DFT results

Zr3TaV8 (R3m) was studied in SevenNet-0 (machine-learned potential), where its bulk modulus B equals 159 GPa.
Nb2WSi3C6 (P3m1) (+1% uniaxial strain along [1-100]) was studied in r²SCAN, where its mean density of states in a window of roughly ±0.4 eV centred on E$_{F}$ equals 0.264 states/eV per atom, its E(ε) − E(0) equals 1.111 meV atom⁻¹ and its uniaxial stress (tension positive) equals 3.025 GPa.
Within GGA-PBEsol, Pb3Mg2S5 (I4/mmm) is found to have a cell volume per atom of 22.9 Å³/atom.
Within MACE-MPA-0 (machine-learned potential), Zr4MoGa (P4/mcc) (remark: without LO-TO splitting) is found to have a highest Γ-point phonon frequency of 147 cm⁻¹.
Ba1 Mn2 N1 P1 (Cmcm, No. 63) (external pressure of 5 GPa) was studied in mBEEF (remark: not the ground state; doubtful: the result may owe much to the strain of another method's geometry), where its net magnetic moment μ equals 0.87 μB per atom.
Within r²SCAN, Fe2 Ga1 La1 (P6$_{3}$/mmc, No. 194) (remark: doubtful: two programs disagree under PBEsol) is found to have a mean distance to the closest neighbouring atom of 2.578 angstrom, a lattice parameter along the a axis of 4.276 angstrom, a cell parameter along the c axis of 10.02 angstrom and an average nearest-neighbor distance at the 6-coordinate Ga site of 2.491 angstrom.
Bi2CN2O2 (P-3m1) was studied in evGW0@r2SCAN, where its calculated smallest direct gap equals 3.230 eV and its median optical excitation energy equals 6.427 eV.
TiTaO4 (Cmc21) was studied in optPBE-vdW, where its mean density of states in a window of roughly ±0.4 eV centred on E$_{F}$ equals 0.314 states/eV per atom, its spin polarization P close to the Fermi level equals 74.41 % and its maximum local spin moment equals 0.858 Bohr magnetons.